Computed values

LDA+SOC gives In4Ga4As4Bi3Sb in R3m a computed band gap of 0.0 eV.
MACE-MPA-0 (machine-learned potential) predicts that a neutral W monovacancy (V_W) in WTiN in P3m1, no. 156 (27-atom simulation cell, with respect to the elemental phases) has a formation energy of 1.7 eV.
r2SCAN meta-GGA predicts that Hf substituting for Zr (Hf_Zr) in ordered BaZr0.5Ti0.5O3 in Fm-3m, no. 225 (1 out of 4) has a lattice parameter a of 8.185 Å, a ⟨d⟩ from the doped site to its 6 NNs of 2.089 Å and a change in average atomic volume of -0.368 %.
HSE06@PBE predicts that the (100) face of Ag2NaSbS4 in I-42m, no. 121 (12.1 Å slab) has an ionisation energy of 6.2 eV.